Computed values

With hybrid DFT (HSE06), we obtain for the C_{O}–V_{O} center in ferroelectric orthorhombic HfO2 (charge +1, spin 1/2, on the O site with 4 Hf at a mean 2.18 Å and the O site with 4 Hf at a mean 2.18 Å, about C1 symmetry, nucleus: Hf with 5 O at 2.04 to 2.20 Å and 1 C at 2.18 Å, 2.18 Å from the atom with the most spin) (remark: this charge is never the stable one; the electron may be partly the host's own; the isotropic part lacks core polarization) a principal ¹⁷⁷Hf hyperfine value (smallest in size) of -20.9 MHz, a principal ¹⁷⁷Hf hyperfine value (middle in size) of -23.5 MHz and a principal ¹⁷⁷Hf hyperfine value (largest in size) of -24.4 MHz.